Computed values

DFT-r2SCAN gives Hg$_{2}$CuRb$_{3}$F$_{9}$ (space group C2/m) a volume of 16.7 Å^3/atom.